Q: What does rev-vdW-DF2 give for the reaction Ti(CH3)Cl3* → TiCl3* + CH3* on Si-terminated C54-TiSi2(111) precovered with 5.9 I per nm² (1.36 nm² cell) (remark: this method missed its lab check on clean surfaces' barriers; the layer has a lower arrangement that the search missed; only an estimate, as no saddle converged; it binds differently on the clean surface)?
A: The transition-state energy relative to that on the clean surface, both referenced to the gas phase is 0.97 eV.

Q: What does RPBE//rev-vdW-DF2 give for Rh(CH2CHCH2)3* → Rh(CH2CHCH2)2(CH2CHCH)* + H* on Rh(111) precovered with 10.2 O/nm² (supercell area of 1.57 nm²) (remark: the clean surface was searched harder than the layer; it binds differently on the clean surface)?
A: The transition-state energy relative to that on the clean surface, both referenced to the gas phase is 0.17 eV.

Task: estimate the rev-vdW-DF2 result for the reaction Co(CO)4* → Co(CO)3* + CO* on Co/Si-terminated CoSi(100) precovered with 20.5 Co per nm² (1.17 nm² cell) (remark: this method missed its lab check on clean surfaces' barriers; the clean surface's value is doubtful).
Answer: transition-state energy relative to that on the clean surface, both referenced to the gas phase -1.72 eV

Task: estimate the r²SCAN+rVV10//rev-vdW-DF2 result for the surface reaction NH3(ads) → NH2(ads) + H(ads) on Ir(211) precovered with 1.6 ethylcyclopentadienyl groups per nm² (supercell area of 1.82 nm²) (remark: the same calculation in rev-vdW-DF2 missed its lab check on clean surfaces' barriers; the clean surface's cell may differ in width).
Answer: transition-state energy relative to that on the clean surface, both referenced to the gas phase 0.39 eV

Task: estimate the RPBE//rev-vdW-DF2 result for the reaction SiHCl3* → SiHCl2* + Cl* on Ni-terminated δ-Ni2Si(100) (axes b < a < c) precovered with 13.4 Si per nm² (1.05 nm² cell) (remark: it binds differently on the clean surface).
Answer: transition-state energy relative to that on the clean surface, both referenced to the gas phase 1.26 eV

Q: What does RPBE//rev-vdW-DF2 give for H loss from adsorbed CH2CH to give C2H2* and H* on Al/Rh-terminated RhAl(110) with 15.8 atoms/nm² of predeposited Al (supercell area of 1.01 nm²)?
A: The transition-state energy relative to that on the clean surface, both referenced to the gas phase is 0.39 eV.

Task: estimate the rev-vdW-DF2 result for MoOCl4* → MoOCl3* + Cl* on I-precovered, Si-terminated tetragonal MoSi2(112) (5.6 I/nm²) (supercell area of 1.24 nm²) (remark: this method missed its lab check on clean surfaces' barriers; the surface itself rearranges; the layer rearranges into a higher form than its reference, and a lower one may exist; the search may have missed a lower arrangement of the layer; it binds differently on the clean surface).
Answer: transition-state energy relative to that on the clean surface, both referenced to the gas phase 1.64 eV

Task: estimate the optB88-vdW//rev-vdW-DF2 result for the elementary step CH3OH(ad) → CH3O(ad) + H(ad) on acac-modified Mo(321) (ligand density 1.8 nm⁻²) (1.67 nm² cell, acac: acetylacetonate) (remark: the same calculation in rev-vdW-DF2 missed its lab check on clean surfaces' barriers; the layer has a lower arrangement that the search missed; the clean surface's cell may differ in width).
Answer: transition-state energy relative to that on the clean surface, both referenced to the gas phase 0.14 eV

Q: What does rev-vdW-DF2 give for SiHCl3* → SiHCl2* + Cl* on Si-terminated tetragonal WSi2(112) with 14.5 preadsorbed Si atoms/nm² (supercell area of 1.24 nm²) (remark: this method missed its lab check on clean surfaces' barriers; the search may have missed a lower arrangement of the layer; the saddle is mainly another motion than the bond's breaking; it binds differently on the clean surface)?
A: The transition-state energy relative to that on the clean surface, both referenced to the gas phase is -0.17 eV.

Task: estimate the rev-vdW-DF2 result for the reaction Co(Me-amd)2* + H* → Co(Me-amd)* + HMe-amd* on Si-terminated CoSi2(111) precovered with 8.1 H per nm² (1.49 nm² cell, HMe-amd: N,N'-dimethylacetamidine, Me-amd: N,N'-dimethylacetamidinate) (remark: this method missed its lab check on clean surfaces' barriers; the layer has a lower arrangement that the search missed; the clean surface's cell may differ in width).
Answer: transition-state energy relative to that on the clean surface, both referenced to the gas phase 0.24 eV

Q: What does RPBE//rev-vdW-DF2 give for the reaction (CH3)3CNH2* → CH3C(CH2)(CH3)NH2* + H* on Ru(0001) precovered with 3.1 Me-amd per nm² (1.59 nm² cell, Me-amd: N,N'-dimethylacetamidinate) (remark: it binds differently on the clean surface; the clean surface's cell may differ in width)?
A: The transition-state energy relative to that on the clean surface, both referenced to the gas phase is 2.97 eV.

Q: What does rev-vdW-DF2 give for the Rh(CH2CHCH2)(CO)* → Rh(CH2CHCH2)* + CO* reaction on Si-precovered (15.2 Si/nm²), Si-terminated RhSi(011) of MnP type with axes b < a < c (supercell area of 1.58 nm²) (remark: this method missed its lab check on clean surfaces' barriers; the surface itself rearranges; the clean surface's value is doubtful)?
A: The transition-state energy relative to that on the clean surface, both referenced to the gas phase is -0.66 eV.

Q: What does rev-vdW-DF2 give for the reaction H2O* → OH* + H* on Si-terminated PtSi(011) (axes b < a < c) precovered with 7.6 O per nm² (1.58 nm² cell) (remark: this method missed its lab check on clean surfaces' barriers; the layer has a lower arrangement that the search missed; the surface itself rearranges; counts from the reactant's rearranged layer; may include a further rebuilding of the surface)?
A: The transition-state energy relative to that on the clean surface, both referenced to the gas phase is -0.09 eV.

Task: estimate the r²SCAN+rVV10//rev-vdW-DF2 result for the reaction AlH(CH3)2* → Al(CH3)2* + H* on Al-terminated RuAl(100) precovered with 3.1 (Cp) per nm² (1.61 nm² cell) (remark: the same calculation in rev-vdW-DF2 missed its lab check on clean surfaces' barriers; it binds differently on the clean surface; the clean surface's cell may differ in width).
Answer: transition-state energy relative to that on the clean surface, both referenced to the gas phase 0.67 eV

Q: What does rev-vdW-DF2 give for the reaction IrF6* + Si* → IrF5* + SiF* on Si-terminated IrSi(011) (axes b < a < c) precovered with 7.6 Si per nm² (supercell area of 1.57 nm²) (remark: this method missed its lab check on clean surfaces' barriers; the surface itself rearranges; the clean surface's value is doubtful; only an estimate, as no saddle converged; it binds differently on the clean surface; the top lies below the separated reactants or products)?
A: The transition-state energy relative to that on the clean surface, both referenced to the gas phase is -1.78 eV.

Task: estimate the r²SCAN+rVV10//rev-vdW-DF2 result for the surface reaction Si2H6(a) → 2 SiH3(a) on Si-terminated Mo3Si (110) precovered with 7.4 Br per square nanometre (supercell area of 1.35 nm²) (remark: the same calculation in rev-vdW-DF2 missed its lab check on clean surfaces' barriers; the saddle has no imaginary mode on a rigid slab; the layer rearranges into a higher form than its reference, and a lower one may exist; the saddle is mainly another motion than the bond's breaking; it binds differently on the clean surface; the clean surface's value is doubtful).
Answer: transition-state energy relative to that on the clean surface, both referenced to the gas phase 4.79 eV

Task: estimate the optB88-vdW//rev-vdW-DF2 result for Si3H8(a) → SiH3SiHSiH3(a) + H(a) on Si-terminated NiSi2(111) predosed to a coverage of 15.6 Ni atoms/nm² (supercell area of 1.15 nm²) (remark: the same calculation in rev-vdW-DF2 missed its lab check on clean surfaces' barriers; the barrier may be far too high, as the path may not begin at the reactant's lowest pose; it binds differently on the clean surface; the top lies below the separated reactants or products).
Answer: transition-state energy relative to that on the clean surface, both referenced to the gas phase -2.36 eV

Q: What does optB88-vdW//rev-vdW-DF2 give for Ta(CH3)3Cl2* → Ta(CH3)3Cl* + Cl* over Al-terminated Al3Ta(110) in the presence of 7.2 CH3 per nm² (supercell area of 1.4 nm²) (remark: the same calculation in rev-vdW-DF2 missed its lab check on clean surfaces' barriers; the layer has a lower arrangement that the search missed; only an estimate, as no saddle converged; it binds differently on the clean surface)?
A: The transition-state energy relative to that on the clean surface, both referenced to the gas phase is 1.67 eV.

Q: What does rev-vdW-DF2 give for the reaction Ni(tmeda)Cl2* → Ni(tmeda)Cl* + Cl* on Ni/Si-terminated NiSi(111) precovered with 2.6 H per nm² (1.54 nm² cell, tmeda: tetramethylethylenediamine) (remark: this method missed its lab check on clean surfaces' barriers; it binds differently on the clean surface)?
A: The transition-state energy relative to that on the clean surface, both referenced to the gas phase is 0.44 eV.

Task: estimate the RPBE//rev-vdW-DF2 result for the reaction Sc(Me-amd)Cp2* → ScCp2* + Me-amd* on Al/Sc-terminated Al3Sc(111) precovered with 6.9 H per nm² (2.03 nm² cell, Me-amd: N,N'-dimethylacetamidinate) (remark: the search may have missed a lower arrangement of the layer; only an estimate, as no saddle converged; the clean surface's value is doubtful; further bonds break past the saddle; it binds differently on the clean surface).
Answer: transition-state energy relative to that on the clean surface, both referenced to the gas phase 1.00 eV

Q: What does rev-vdW-DF2 give for SiHCl3* → SiHCl2* + Cl* on Si-terminated TaSi2(10-12) with 11.8 Si/nm² preadsorbed (supercell area of 1.53 nm²) (remark: this method missed its lab check on clean surfaces' barriers; the clean surface's value is doubtful)?
A: The transition-state energy relative to that on the clean surface, both referenced to the gas phase is 0.02 eV.

Q: What does RPBE//rev-vdW-DF2 give for the reaction Al(CH3)2Cl* → Al(CH3)Cl* + CH3* on Al/Ni-terminated NiAl(110) precovered with 8.5 CO per nm² (0.94 nm² cell) (remark: the barrier may be too high, as the path starts above the reactants' lowest state; it binds differently on the clean surface)?
A: The transition-state energy relative to that on the clean surface, both referenced to the gas phase is 1.85 eV.

Q: What does rev-vdW-DF2 give for the reaction Cu(P(CH3)3)(acac)* → Cu(P(CH3)3)* + acac* on Al-terminated θ-CuAl2(001) precovered with 10.9 Al per nm² (1.83 nm² cell, acac: acetylacetonate) (remark: this method missed its lab check on clean surfaces' barriers; the saddle has no imaginary mode on a rigid slab; an earlier saddle may be higher; it binds differently on the clean surface; the clean surface's cell may differ in width; the clean surface's value is doubtful)?
A: The transition-state energy relative to that on the clean surface, both referenced to the gas phase is 0.52 eV.

Q: What does r²SCAN+rVV10//rev-vdW-DF2 give for the reaction SiH4* → SiH3* + H* on Ru/Si-terminated CsCl-type RuSi(110) precovered with 8.2 Cl per nm² (supercell area of 0.97 nm²) (remark: the same calculation in rev-vdW-DF2 missed its lab check on clean surfaces' barriers; the layer has a lower arrangement that the search missed; the surface itself rearranges; the layer rearranges into a higher form than its reference, and a lower one may exist; the search may have missed a lower arrangement of the layer)?
A: The transition-state energy relative to that on the clean surface, both referenced to the gas phase is 1.10 eV.